Calculated properties

Compound & Theory & Remark & 0 K dissociation energy [eV] \\
\hline
the gas-phase dissociation HfBr(NMe2)3⁻ → Hf(NMe2)3⁻ + Br & ωB97M-V//ωB97X-D3(BJ) & not checked against measurements; the ion is at best metastable; a dipole-bound anion wouldn't show in this basis & 4.54 \\